Calculated properties

formula  space group  functional  volume [Å³ per atom]
BeS  P-3m1  rVV10  15.9